{"compound": "O_i point defect near the interface of a-Al₂O₃ on a-SiO₂", "system": "defect bonded to 1 Al and 1 Si at q = +1 and to 1 Al and 1 Si at q = -2, located in amorphous Al₂O₃ 2.6 Å from interface 1", "method": "HSE06", "remark": "one site in one model; the defect moves or rebonds away from this site; its depth differs with its charge; this method missed its lab check", "Fermi-contact term A_iso for O-17, atom of highest spin density, q = -1 [MHz]": -80.4}
{"compound": "amorphous indium-zinc oxide (1:5 In:Zn)", "system": "O atom (bonded to 3 Zn; 2.81 Å from the defect) at an O vacancy holding one H (charge +1; as H on metal; the missing O was bonded to 4 Zn; nearest metals Zn at 1.9 Å, Zn at 2.0 Å, Zn at 2.1 Å, Zn at 2.1 Å and Zn at 3.5 Å)", "method": "r2SCAN", "remark": "such values missed their lab check; a learned potential made the glass", "¹⁷O quadrupole coupling C_Q (eQV_zz/h) [MHz]": 4.52, "asymmetry parameter η of the electric field gradient tensor": 0.41}
{"compound": "a shorted capacitor of polar (Pca21) Hf0.5Zr0.5O2 (001) between NiO2-ended LaNiO3(001) electrodes", "system": "8 cation planes thick, ordered alloy, cubic perovskite LaNiO3 strained to fit the film, abrupt single-domain model, polarization counted from cubic fluorite", "method": "RPBE on r2SCAN+rVV10 geometries", "remark": "the same calculation in r2SCAN+rVV10 missed its lab check; the electrode is strained by up to 6.2%; an electrode reconstructed; a band edge is near the Fermi level in r2SCAN+rVV10, so carriers may spill into the film; includes any change in the interface's bonding", "ΔΦB for electrons (P away from electrode − P toward electrode) [eV]": 0.05}
{"compound": "bare (0001)-oriented Ru", "system": "band of the rock of CH3 bonded to N (mixed with the antisymmetric N-C stretch of CH3 bonded to N; the 3rd highest in wavenumber of 3 such; 6 modes per cell) at the reacting site after the step Ti(NMe2)4 → Ti(NMe2)3* + NMe2*, computational cell 1.0 nm² in area", "method": "r2SCAN+rVV10", "remark": "such values missed their lab check in r2SCAN+rVV10; the product may have lower forms", "harmonic vibrational frequency of the band's lowest mode [cm⁻¹]": 1036, "harmonic frequency ω of the band's highest-frequency mode [cm⁻¹]": 1084}